{"formula": "the first intermediate in the aqueous cleavage of the Si-O bond of Si(OSiH3)F2-OSiH3 (a cluster model of SiO2) by HF2⁻", "case": "1 further explicit water, etchant at 1 mol/L, associative path; at this point: adduct", "xc": "B3LYP-D4/C-PCM", "Si-O distance (bond to the leaving group) [Å]": 1.675}
{"formula": "amorphous indium-gallium oxide (1:2 In:Ga)", "case": "Ga atom (with a share of the trapped electrons; neighbours O at 1.87, 1.97 and 1.99 Å; nearest metal Ga at 2.67 Å; 1.71 Å from the defect) at an O vacancy (charge 0; the missing O was bonded to 3 Ga; nearest metals Ga at 1.6 Å, Ga at 1.7 Å, Ga at 2.3 Å, Ga at 2.9 Å and Ga at 3.1 Å)", "xc": "r2SCAN", "remark": "not checked against measurements; a learned potential made the glass; with the core hole its sign may differ", "initial-state Ga 1s binding-energy shift (relative to its element's mean in the defect-free film) [eV]": 0.25, "initial-state Ga 1s binding-energy shift (relative to the same atom without the defect) [eV]": 0.05}
{"formula": "amorphous indium-zinc oxide (1:3 In:Zn)", "case": "O atom (bonded to 3 In; 3.15 Å from the defect) at an O vacancy holding two H (charge 0; as two H on metals; the missing O was bonded to 1 In and 3 Zn; nearest metals In at 2.0 Å, Zn at 2.1 Å, Zn at 2.1 Å, Zn at 2.3 Å and In at 3.3 Å)", "xc": "r2SCAN", "remark": "such values missed their lab check; a learned potential made the glass", "quadrupole coupling C_Q of ¹⁷O [MHz]": 4.70, "field-gradient asymmetry η": 0.73}
{"formula": "amorphous gallium-zinc oxide (1:1 Ga:Zn)", "case": "O atom (bonded to 2 Ga and 1 Zn; 2.64 Å from the defect) at an O vacancy (charge +2; the missing O was bonded to 2 Ga and 1 Zn; nearest metals Ga at 1.7 Å, Ga at 2.0 Å, Zn at 2.3 Å, Ga at 2.6 Å and Ga at 2.7 Å)", "xc": "r2SCAN", "remark": "not checked against measurements; a learned potential made the glass; without the cell's charged background, about 0.2 eV higher per unit of positive charge; with the core hole its sign may differ", "initial-state O 1s binding-energy shift (relative to its element's mean in the defect-free film) [eV]": 0.46, "initial-state O 1s binding-energy shift (relative to the same atom without the defect) [eV]": 0.30}
{"formula": "Os", "sg": "P6_3/mmc, No. 194", "case": "free-standing (0001) nanofilm (thickness 1.08 nm), 5 layers of atoms, upper face decorated with ordered hydrogen adatoms at an areal density of 7.7 nm⁻²", "xc": "r2SCAN", "height of H above the film's highest atom [Å]": 1.07, "shortest distance from adsorbed H to Os [Å]": 1.90}
{"formula": "amorphous indium-zinc oxide (2:1 In:Zn)", "case": "O atom (bonded to 3 In and 1 Zn at 1.99 to 2.23 Å), quenched structure 6, no defects", "xc": "HSE06 on r²SCAN geometries", "remark": "such values missed their lab check; a learned potential made the glass", "quadrupole coupling C_Q of ¹⁷O [MHz]": 3.75}
{"formula": "BaZrO3 (perovskite, 8 f.u.) with Sc-for-Zr substitution (×2) and O vacancy (×1)", "case": "most stable configuration found, cell and ions fully relaxed, P4/mmm symmetry", "xc": "DD-PBE0 on r²SCAN+rVV10 geometries", "remark": "not checked against measurements; its symmetry isn't settled", "calculated band gap [eV]": 4.6}
{"formula": "low-quartz SiO2(0001) with 9.7 geminal silanol groups per square nanometre", "case": "one impact of a neutral 25 eV Ar atom, incident along the normal, aimed at a point 0.1 Å from the highest Si atom, on a line that passes 1.36 Å from O at the top and 1.42 Å from O 0.2 Å below the top, slab at 0 K", "xc": "r²SCAN molecular dynamics", "remark": "the total energy wasn't well conserved; one trajectory, not a mean", "greatest recoil energy of any of the slab's Si atoms [eV]": 3.53, "greatest recoil energy of any of the slab's O atoms [eV]": 4.49, "greatest recoil energy of any of the slab's H atoms [eV]": 0.50}
{"formula": "monoclinic Ga2O3", "case": "K at the Ga position (K_Ga), charge +2, spin 2, on the Ga site with 4 O at a mean 1.84 Å, about C1 symmetry, nucleus: Ga with 6 O at 1.87 to 2.10 Å, 5.03 Å from the atom with the most spin", "xc": "PBEsol on HSE06 geometries", "remark": "a lower, rearranged state exists; the ground state is unsure; the isotropic part lacks core polarization", "isotropic ⁶⁹Ga hyperfine coupling a [MHz]": -20.0, "axial ⁶⁹Ga hyperfine coupling b (A∥ = a + 2b) [MHz]": -0.16}
{"formula": "Mg atom dissolved interstitially in amorphous HfO2", "case": "EF at midgap", "xc": "DD-PBE0 on r²SCAN geometries", "remark": "not checked against measurements; a learned potential made the glass", "most stable charge state [e]": 2}
{"formula": "baddeleyite (ZrO2)", "case": "Si at the Zr position complexed with Ta at the Zr position (Si_Zr–Ta_Zr), lowest formation energy configuration for each q", "xc": "r2SCAN", "remark": "not checked against measurements", "relaxation volume (charge -1, Fermi level at the valence band top) [Å³]": 5.5, "relaxation volume (charge -1, Fermi level at the conduction band bottom) [Å³]": 5.4, "slope of the formation energy with tensile biaxial strain in the (001) plane (charge -1, Fermi level at the valence band top) [meV/%]": 50, "slope of the formation energy with tensile strain under uniaxial stress along [100] (charge -1, Fermi level at the valence band top) [meV/%]": -113}
{"formula": "zinc-blende SiGe", "sg": "F-43m", "case": "B on Si's site next to interstitial O, an ordered alloy, charge -1, C1 but nearly Cs symmetry, local vibrational mode: the 4th highest of 6", "xc": "r2SCAN", "remark": "the structure may be metastable in r2SCAN", "isotope shift of the harmonic wavenumber (¹⁰B in place of ¹¹B at the defect's B) [cm-1]": 24.3}
{"formula": "tetragonal PbTiO3", "sg": "P4mm, No. 99", "case": "Re at the Ti position (Re_Ti)", "xc": "r²SCAN with HSE06 band edges", "zero phonon line (hole capture at charge +1) [eV]": 1.58, "relaxation energy (hole capture at charge +1) [eV]": 0.81, "mean phonon energy (hole capture at charge +1) [meV]": 81, "lower bound on the Huang Rhys factor (hole capture at charge +1)": 9.9, "classical barrier to nonradiative capture (hole capture at charge +1) [eV]": 0.19, "emission width at 300 K (hole capture at charge +1) [eV]": 0.63}
{"formula": "Si3N4 on the polar planes of Al0.25Ga0.75N", "case": "Al atom (bonded to 4 N at 1.80 to 1.95 Å; 3.7 Å from the defect's centre; 1.4 Å into the Al0.25Ga0.75N from the interface at the N face (000-1) of Al0.25Ga0.75N) at interstitial H (charge -1; 4.6 Å into the Al0.25Ga0.75N from the interface at the N face (000-1) of Al0.25Ga0.75N) in a stack", "xc": "HSE06 ΔSCF", "remark": "atoms' shifts narrowly missed their lab check; one small model of the interface; the frozen core made Al's shifts 12% off in test molecules", "core-level Al 2p binding-energy shift (relative to the same atom without the defect) [eV]": -0.57}
{"formula": "Sn–N bond cleavage in SnF3-NHSn(OH)3 (a cluster model of the oxidized tin nitride surface) by F⁻ in aqueous solution", "case": "3 additional explicit water molecules, 1 M etchant, pathway in which the metal first binds the incoming group", "xc": "ωB97M-V/C-PCM//B3LYP-D4", "remark": "this method missed its lab check; the change with temperature is unreliable; a lower path may exist; the metal has fewer neighbors than in many solids, so may react far more easily than its film; the metal may hold too few waters; ωB97M-V's barriers on metals are below measured ones; forms with a further bridge, which can be much lower, were left out", "log10 of the Eyring rate per bond in s⁻¹ (80 °C, 1 mol/L of etchant)": -2.7}
{"formula": "hafnon (HfSiO4)", "case": "Al at the Si position complexed with Si on the Hf site (Al_Si–Si_Hf), lowest formation energy configuration for each q", "xc": "r2SCAN", "remark": "the supercell may bias an open shell's anisotropy; not checked against measurements", "lowest principal value of the elastic dipole (positive if it expands the crystal) (charge -2, Fermi level at the valence band top) [eV]": 6.1, "middle principal value of the elastic dipole (positive if it expands the crystal) (charge -2, Fermi level at the valence band top) [eV]": 12.7, "highest principal value of the elastic dipole (positive if it expands the crystal) (charge -2, Fermi level at the valence band top) [eV]": 22.7}
{"formula": "wurtzite GaN", "case": "Li at the Ga position complexed with Zn at the Ga position (Li_Ga–Zn_Ga), overall spin moment 2 μB when the defect charge is -1, 1 μB when it is -2", "xc": "HISS", "remark": "the pair isn't bound at some charges", "mass-weighted displacement ΔQ between the charge states (-1/-2) [amu^½ Å]": 1.94, "largest displacement of an atom between the charge states (-1/-2) [Å]": 0.21}
{"formula": "O interstitial near the o-Hf0.5Zr0.5O2(100)/a-SiO2 interface", "case": "0.1 Å into the orthorhombic Hf0.5Zr0.5O2 from interface 1, bonded to 2 Hf + 1 Zr at charge +1, bonded to 1 Hf + 1 Si + 1 Zr at charge -2", "xc": "HSE06", "remark": "one site in one model; the defect moves or rebonds away from this site", "net spin moment (charge state -2) [μB]": 0.00, "length of the O atom's shortest bond, to Si (charge state -2) [Å]": 1.631, "intrinsic atomic orbital (IAO) charge of the O atom (charge state -2) [e]": -0.83}
{"formula": "aluminum (100) (clean starting surface, added chlorine coverage 12.6 nm⁻²)", "case": "recoil ejection of AlCl from the surface, kick along the outward normal to the group fragment of 1 Al and 1 Cl as a whole with ligands that it shared with its neighbours, which has 4 Al-Al and 1 Cl-Al bonds to the surface and whose Al lies 3.74 Å below the highest atom, 1.27 nm² cell at 0 K", "xc": "RPBE on r²SCAN geometries", "remark": "the same calculation in r2SCAN missed its lab check on differences between elements' cohesive energies", "frozen-atom removal energy (to take neutral fragment of 1 Al and 1 Cl far away with every atom frozen) [eV]": 2.66}
{"formula": "interstitial Cl inside the layer in free-standing monolayer ZrNCl (β)", "xc": "rev-vdW-DF2", "remark": "the same atoms are lower as another defect; its charges may be different centres; such values missed their lab check", "transition level above valence band (+2/+1) [eV]": -0.49, "transition level below conduction band (+2/+1) [eV]": 2.40, "transition level relative to the vacuum level (+2/+1) [eV]": -7.37, "transition level above valence band (+1/0) [eV]": 1.00, "transition level below conduction band (+1/0) [eV]": 0.92, "transition level relative to the vacuum level (+1/0) [eV]": -5.88}
{"formula": "a-In–Ga–Zn–O with cation ratio In:Ga:Zn = 2:1:2", "case": "O atom (of those within 4 Å) whose 1s level changes most at an O vacancy (charge +2)", "xc": "r2SCAN", "remark": "such values missed their lab check; a learned potential made the glass; some sites include a lasting rearrangement of the glass", "size of the quadrupole coupling C_Q of ¹⁷O (mean over 31 sites) [MHz]": 3.63, "size of the quadrupole coupling C_Q of ¹⁷O (lowest of 31 sites) [MHz]": 1.49, "size of the quadrupole coupling C_Q of ¹⁷O (highest of 31 sites) [MHz]": 6.18, "scatter (1σ) of the size of the quadrupole coupling C_Q of ¹⁷O (over 31 sites) [MHz]": 1.43, "size of the quadrupole coupling C_Q of ¹⁷O (mean over the 3 sites where it's bonded to 2 In and 1 Ga) [MHz]": 3.76, "size of the quadrupole coupling C_Q of ¹⁷O (mean over the 5 sites where it's bonded to 2 In, 1 Ga and 1 Zn) [MHz]": 2.80}
{"formula": "4H-SiC", "case": "Mg at the Si position complexed with P at the C position (Mg_Si–P_C), on the quasi-cubic site of C and the quasi-cubic site of Si, net spin 2 μB at charge +1 and 1 μB at charge 0", "xc": "HISS", "remark": "the spin is unsure; such values missed their lab check", "emission width at 0 K (electron capture at charge +1) [eV]": 0.43}
{"formula": "near-surface diffusion of atomic S into the Rh(100) slab", "case": "θ = 1.7 S atoms nm⁻², penetration from the preferred surface site to the preferred site 2.15–4.3 Å deep", "xc": "RPBE + harmonic transition-state theory on rescaled rev-vdW-DF2 geometries and vibrations", "remark": "not checked against measurements; the saddle leads to a state with a displaced host atom", "log10 of the rate constant in s⁻¹ (200 °C)": -35.8, "log10 of the rate constant in s⁻¹ (300 °C)": -27.3, "log10 of the rate constant in s⁻¹ (400 °C)": -21.4}
{"formula": "a-In–Ga–Zn–O with cation ratio In:Ga:Zn = 1:2:1", "case": "In atom (bonded to 6 O; to 5 O without the defect; 2.96 Å from the defect) at interstitial H (charge -1; as H on metal; nearest metals Ga at 1.6 Å, Ga at 1.8 Å, Ga at 2.8 Å, In at 3.0 Å and Ga at 3.2 Å)", "xc": "r2SCAN", "remark": "not checked against measurements; a learned potential made the glass; usually not the lowest form at this charge; without the cell's charged background, about 0.2 eV higher per unit of positive charge; with the core hole its sign may differ", "initial-state In 1s binding-energy shift (relative to its element's mean in the defect-free film) [eV]": 0.06, "initial-state In 1s binding-energy shift (relative to the same atom without the defect) [eV]": -0.17}
{"formula": "wurtzite-phase AlN in which arsenic occupies 2.08% of the anion positions", "case": "relaxed lattice, Al48N47As simulation cell", "xc": "PBEsol", "longitudinal sound speed along c at open circuit [km/s]": 10.61}
{"formula": "one additional Br atom incorporated in an amorphous W2N matrix", "case": "in one cell, at the highest saddle of the easiest endless path, with nearby atoms W 2.37, W 2.38, W 2.43, N 2.46, N 2.50, W 2.92, W 3.00 Å away, without zero-point energy", "xc": "PBEsol on rescaled r²SCAN geometries", "remark": "not checked against measurements; a site's energy may be too low, if the glass itself settled; the glass itself settled at a saddle, which makes this unsure; a most stable site has a host atom moved to another place, and a lower one may have been missed; an unconverged hop may be higher; for H in metallic glasses such barriers are mostly above the measured ones; a learned potential made the glass", "activation energy of diffusion [eV]": 4.22}
{"formula": "GaEt3 adsorbed on fluorinated bixbyite In2O3(111), with 3.4 bridging F per nm²", "case": "coverage 0.56 per nm², reacted: split into GaC4H10 (on F and O) and C2H5 (on O), 1 Ga-C bond opened", "xc": "RPBE-D3//r²SCAN+rVV10", "remark": "not checked against measurements; electrons probably enter the slab's conduction band, so it's sensitive to the cell and method; other products may be lower", "reactive adsorption energy from the gas (negative if exothermic) [eV]": -2.02}
{"formula": "polar Pca2_1 ZrO2(001) slab between the (110) faces of two tungsten electrodes shorted together", "case": "8 cation planes thick, bcc W strained to fit the film, abrupt single-domain model, polarization counted from cubic fluorite, with 1/2 O added and 1/2 H added for each outermost cation at its top interface, at the top electrode", "xc": "LDA on r²SCAN+rVV10 geometries", "remark": "the same calculation in r2SCAN+rVV10 missed its lab check; includes any change in the interface's bonding", "change in the electron barrier on polarization switching (pointing away from the electrode minus toward it) [eV]": 0.06}
{"formula": "Al(N(CH3)2)3 adsorbed on Al/Ni-terminated NiAl(110) precovered with 3.0 CH2CHCH2 per nm²", "case": "surface cell area 1.64 nm²", "xc": "rev-vdW-DF2", "remark": "this method missed its lab check on clean surfaces; the layer rearranges into a higher form than its reference, and a lower one may exist", "adsorption energy (negative if bound) [eV]": -1.78, "change in adsorption energy from the clean surface (positive if weaker) [eV]": 0.78}
{"formula": "a-In–Ga–Zn–O with cation ratio In:Ga:Zn = 2:1:1", "case": "O atom (neighbours Ga at 1.83 Å (which has 4 O), Zn at 1.94 Å (4 O), In at 2.11 Å (5 O); 3.02 Å from the defect) at an O vacancy (charge +2; the missing O was bonded to 1 In, 2 Ga and 1 Zn; nearest metals Ga at 2.1 Å, Ga at 2.3 Å, In at 2.7 Å, Ga at 3.0 Å and Zn at 3.0 Å), 1 eV line broadening, absolute energy scale set by the measured peak of ZnO", "xc": "LAK with a full core hole on r²SCAN geometries", "remark": "such values missed their lab check; a learned potential made the glass; includes a lasting rearrangement of the glass", "onset of the O K-edge absorption (where the cross-section reaches 0.25 Mb) [eV]": 531.71, "centroid of the O K-edge absorption (over 528 to 548 eV) [eV]": 538.40, "peak energy of the O K-edge absorption (1st of 3 peaks) [eV]": 533.9, "peak energy of the O K-edge absorption (2nd of 3 peaks) [eV]": 538.5, "peak energy of the O K-edge absorption (3rd of 3 peaks) [eV]": 546.5}
{"formula": "non-crystalline Ta2O5", "case": "one Ne atom, most favorable site in one cell, center to nearest glass atom 2.38 Å before insertion, shortest contact after insertion 2.49 Å for Ne–O", "xc": "rev-vdW-DF2 on r²SCAN+rVV10 geometries", "remark": "not checked against measurements; a learned potential made the glass", "solution energy (from the free gas, negative if bound) [eV]": 0.15}
{"formula": "Cl/diamond(100), coverage 7.9 Cl nm⁻², adsorbed on the clean 2×1 reconstruction with symmetric dimers", "case": "reaction 1/2 Cl2(g) → Cl(surface), 1.01 nm² surface cell", "xc": "r²SCAN+rVV10", "remark": "this method missed its lab check on metals; r2SCAN+rVV10's magnetism here may be an artefact", "mean reaction energy (from zero up to this coverage) [eV]": -2.17, "mean reaction energy (from 4.0 per nm² up to this coverage) [eV]": -2.07}